Calculated properties

compound; theory; remark; electronic energy change of the reaction, ΔE [eV]; ΔG at 200 °C with each gas at 1 bar [eV]; ΔG at 300 °C with each gas at 1 bar [eV]; ΔG at 400 °C with each gas at 1 bar [eV]
reaction Mo2N(s) + MoCl4(g) → 2 MoCl2(s) + MoN(s); r2SCAN+rVV10//rev-vdW-DF2; this method missed its lab check, putting depositions too far uphill; -2.58; -1.30; -1.05; -0.80
the reaction HfI4(g) + 2 Si2H6(g) → HfSi2(s) + 2 SiI2(g) + 6 H2(g); RPBE//rev-vdW-DF2; this method missed its lab check, putting depositions too far uphill; 3.08; 0.10; -0.45; -1.02
reaction Ir(CH2CHCH2)(CO)3(g) + 7/4 O2(g) → Ir(s) + CH2CCH2(g) + 3 CO2(g) + 1/2 H2O(g); r2SCAN+rVV10//rev-vdW-DF2; this method missed its lab check, putting depositions too far uphill; -7.41; -8.35; -8.54; -8.73
reaction Zr(CH3)2Cp2(g) + 2 SiH3CH3(g) → ZrSi2(s) + CpH(g) + 9/2 C2H4(g) + 2 H2(g); optB88-vdW//rev-vdW-DF2; this method missed its lab check, putting depositions too far uphill; 3.07; 0.10; -0.50; -1.09
overall reaction MoBr₄ (g) + 3SiH₃CH₃ (g) → MoSi₂ (s) + SiBr₄ (g) + 3H₂ (g) + 3CH₄ (g); optB88-vdW//rev-vdW-DF2; this method missed its lab check, putting depositions too far uphill; -4.02; -5.06; -5.28; -5.50
reaction MoO2F2(g) + 1/3 CH3CH(CH3)OH(g) → Mo(s) + CO2(g) + 1/3 H2O(g) + 2 HF(g); rev-vdW-DF2; this method missed its lab check, putting depositions too far uphill; 1.70; 0.44; 0.19; -0.06
the reaction TiCl4(g) + 3 SiH3CH3(g) → TiSi(s) + 2 SiCl2(g) + 3 H2(g) + 3 CH4(g); r2SCAN+rVV10//rev-vdW-DF2; this method missed its lab check, putting depositions too far uphill; 2.61; 0.36; -0.10; -0.56
the reaction CoH(PF3)4(g) + 2 SiH2I2(g) → CoSi2(s) + 4 PF3(g) + 1/2 H2(g) + 4 HI(g); RPBE//rev-vdW-DF2; this method missed its lab check, putting depositions too far uphill; 2.63; -1.50; -2.27; -3.03